Compound; Space group; System; Method; Remark; Result
AsGa5N4; R3m, rhombohedral; neutral vacant nitrogen site (site 4 of 4), 30-atom cell; r2SCAN; -; "average nearest-neighbor outward relaxation at the defect site -0.214 angstrom; largest displacement magnitude among host-lattice atoms 1.058 angstrom"
Hf2CrIr; P4/mmm; -; HSE06; -; "DOS within ~0.4 eV of EF 0.404 states/eV per atom; spin polarisation near the Fermi level -61.67 %; GH 87.84 GPa; E_Hill 223.5 GPa; c11 244.2 GPa; c12 127.2 GPa"
Y2CuSe; Cmcm; (100) surface, 7.7 Å film; r2SCAN; -; DOS within ~0.2 eV of EF 0.856 states/eV per atom
Al3PdRh2; P4/mmm, tetragonal; substitutional gold on the palladium site, 1 in 4; HSE06; doubtful: it includes the strain energy of another functional's geometry; ΔE_sub 1.4 eV
Fe4AlSi3; P4/mmm; Sn substituting for Al, 1 in 4; r2SCAN; -; DOS within ~0.4 eV of EF 0.256 states/eV per atom
AlCo2Si2; P-3m1, trigonal; substitutional vanadium on the aluminum site, 1 in 6; PET-OMAD-S (machine-learned potential); -; ΔE_sub 0.7 eV
Ag3Sc2; I4/mmm, tetragonal; -; PBEsol; -; "c33 135.3 GPa; c44 48.58 GPa; ν_VRH 0.359"
Se3Sn6Te2; C2, monoclinic; -; MS0; doubtful: it includes the strain energy of another functional's geometry; ΔHf -0.2 eV atom⁻¹
CsF3Na2; Immm, orthorhombic; (010) face, 11.4 Å film; HSE06; -; electron affinity 0.7 eV
Y3Sc5N8; Cm; -; r2SCAN; -; "calculated max. energy gap near EF 0.393 eV; calculated electronic gap between occupied and empty levels 0.393 eV"
Sc3NiGa2Al3; P31m; Cd substituting for Ga, 1 in 6; r2SCAN; -; ΔE_sub 1.4 eV
AsCNbZr; P-3m1, trigonal; neutral arsenic antisite on the carbon site (next to 6 Nb), 32-atom cell, from the pure elements; r2SCAN+D3(BJ)-ATM; -; E_f 1.6 eV
Ga2AlAs3; C2; (100) surface, 18.0 Å film; HSE03; -; calculated bandgap energy 1.4 eV
HfRh4SiZn2; P4/mmm, tetragonal; -; AM05; -; DOS within ~0.4 eV of EF 0.251 states/eV per atom
ThSi2-type Si2Y; -; substitutional tantalum on the yttrium site, 25% Ta; rev-vdW-DF2; -; DOS within ~0.4 eV of EF 0.371 states/eV per atom
Ca3In4Ni4; I-43m, cubic; (001) face, 3.8 Å film; PBEsol; -; WF 4.3 eV